Crystal, Space group, System, expt., Theory, Remark, Result
iron(III) tantalate (FeTaO4), I-4m2, "-3.6% (001) biaxial strain, out-of-plane dimension fixed", -, PBEsol, -, largest normal-mode wavenumber at the simulation cell's Brillouin-zone center 1048 cm-1; strain energy 52.05 meV per atom; average in-plane stress (tensile positive) -20.50 GPa
Ca4ZnAg, I422, -, -, PET-OMat-S (machine-learned potential), -, largest normal-mode wavenumber at the simulation cell's Brillouin-zone center 166.6 cm-1
AgBiSeF2, Cmcm, -, -, PBE0+SOC, -, largest normal-mode wavenumber at the simulation cell's Brillouin-zone center 371.6 cm-1
Si3GeS4Se4, P1, -, -, r2SCAN+D3(BJ), -, "largest normal-mode wavenumber at the simulation cell's Brillouin-zone center 582.4 cm-1; E_mix (ref. SiSSe and GeSSe, both P21/c) 0.515 meV per atom"
SrAl2B2O7, R32, -, -, PBEsol, -, largest normal-mode wavenumber at the simulation cell's Brillouin-zone center 1273 cm-1
La2Al2Se3S, Cm, -, -, HSE06, -, "largest normal-mode wavenumber at the simulation cell's Brillouin-zone center 343.4 cm-1; E_mix (ref. LaAlSe2 and LaAlS2, both Pm) 15.32 meV per atom"
BaSrAu, P2/m, -, -, SevenNet-l3i5 (machine-learned potential), -, "largest normal-mode wavenumber at the simulation cell's Brillouin-zone center 109.6 cm-1; E_mix (ref. Ba2Au and Sr2Au, both P-3m1) 5.980 meV per atom"
AuLi2PSe4, I-42m, -, -, MACE-MPA-0 (machine-learned potential), -, largest normal-mode wavenumber at the simulation cell's Brillouin-zone center 339.6 cm-1
LiCuGa2S4, I-42m, -, -, PET-OMat-S (machine-learned potential), -, largest normal-mode wavenumber at the simulation cell's Brillouin-zone center 409.2 cm-1
Cs4Zn2SnSi, Amm2, -, -, SevenNet-l3i5 (machine-learned potential), doubtful: it relaxed to a cell whose proportions differ from the given one's by over 8%, "largest normal-mode wavenumber at the simulation cell's Brillouin-zone center 308.0 cm-1; E_mix (ref. Cs2ZnSi and Cs2ZnSn, both Cmcm) 5.046 meV per atom"
CrWPt2, C2/m, -, -, r2SCAN, doubtful, largest normal-mode wavenumber at the simulation cell's Brillouin-zone center 248.7 cm-1
ordered K0.5Rb0.5F2, Cmmm, -, -, PBEsol, -, largest normal-mode wavenumber at the simulation cell's Brillouin-zone center 427.6 cm-1
LiVS3, P1, -, -, r2SCAN, -, largest normal-mode wavenumber at the simulation cell's Brillouin-zone center 555.2 cm-1
Cs6OTeS, P3m1, -, -, PBEsol, -, largest normal-mode wavenumber at the simulation cell's Brillouin-zone center 231.0 cm-1
Mg2Zr3TiO10, Cm, -, -, SevenNet-0+D3(BJ) (machine-learned potential), -, "largest normal-mode wavenumber at the simulation cell's Brillouin-zone center 712.2 cm-1; E_mix (ref. MgTi2O5 and MgZr2O5, both Cmcm) 14.56 meV per atom"
GdCo2IrPt2, Imma, -, -, r2SCAN, doubtful, "largest normal-mode wavenumber at the simulation cell's Brillouin-zone center 244.1 cm-1; E_mix (ref. GdIr3Pt2 and GdCo3Pt2, both P6/mmm) 1.740 meV per atom"
KLi2As, Pmmn, -, -, Hartree-Fock, -, largest normal-mode wavenumber at the simulation cell's Brillouin-zone center 448.3 cm-1
stannite Cu2HgSnSe4, I-42m, -, -, PBEsol, -, largest normal-mode wavenumber at the simulation cell's Brillouin-zone center 224.3 cm-1
CaZnCl4, I41/a, -, -, HSE06, -, largest normal-mode wavenumber at the simulation cell's Brillouin-zone center 287.2 cm-1
silver sulfide (Ag2S), C2/m, -, -, rVV10, -, largest normal-mode wavenumber at the simulation cell's Brillouin-zone center 241.5 cm-1
Tl4ICl3, Cm, -, -, r2SCAN+rVV10, -, "largest normal-mode wavenumber at the simulation cell's Brillouin-zone center 128.8 cm-1; E_mix (ref. TlI and TlCl, both Cmcm) 31.91 meV per atom"
ordered Zn0.5Hg0.5Se, Cmmm, -, -, vdW-DF3-opt2, -, "largest normal-mode wavenumber at the simulation cell's Brillouin-zone center 209.4 cm-1; E_mix (ref. HgSe and ZnSe, both P42/mnm) 14.74 meV per atom"
MnO, Cmc21, -2% biaxial strain in the (001) plane, "unstrained MnO (Fm-3m): ordered moment = 5 μB (for Mn, neutron diffraction)", PBEsol, doubtful: it relaxed to a cell whose proportions differ from the given one's by over 8%, largest normal-mode wavenumber at the simulation cell's Brillouin-zone center 518.4 cm-1; maximum site-projected spin moment 3.661 μ_B; strain energy 2.746 meV per atom; average in-plane stress (tensile positive) -1.798 GPa
BaSrN6Cl2, Pm, -, -, HSE06, -, "largest normal-mode wavenumber at the simulation cell's Brillouin-zone center 2196 cm-1; E_mix (ref. BaN3Cl and SrN3Cl, both P21/m) 5.691 meV per atom"
ordered AlP0.8Sb0.2, I-4, -, -, HSE06, -, largest normal-mode wavenumber at the simulation cell's Brillouin-zone center 433.6 cm-1
PtCuAsS2, Cmc21, -, -, PET-MAD-S 1.6 (machine-learned potential), -, largest normal-mode wavenumber at the simulation cell's Brillouin-zone center 350.3 cm-1
KBaGaO3, C2/m, -, -, SevenNet-0 (machine-learned potential), -, largest normal-mode wavenumber at the simulation cell's Brillouin-zone center 654.5 cm-1
MgZn2SeTe2, I-4m2, -, -, PBEsol, -, largest normal-mode wavenumber at the simulation cell's Brillouin-zone center 297.9 cm-1
PtZn2Au, P4/mmm, -, -, PET-OMAD-S (machine-learned potential), -, "largest normal-mode wavenumber at the simulation cell's Brillouin-zone center 200.2 cm-1; E_mix (ref. PtAu3 and PtZn3, both P4/mmm) -237.7 meV per atom"
CdAt2, P42/nmc, -, -, PET-MAD-S 1.6+D3(BJ) (machine-learned potential), -, largest normal-mode wavenumber at the simulation cell's Brillouin-zone center 154.2 cm-1
ordered Zn0.5Cd0.5P2, Pc, -, -, r2SCAN, -, "largest normal-mode wavenumber at the simulation cell's Brillouin-zone center 468.3 cm-1; E_mix (ref. CdP2 and ZnP2, both Pna21) 16.43 meV per atom"
AgAuInAlS2Se2, C2, -, -, PBEsol, -, largest normal-mode wavenumber at the simulation cell's Brillouin-zone center 392.5 cm-1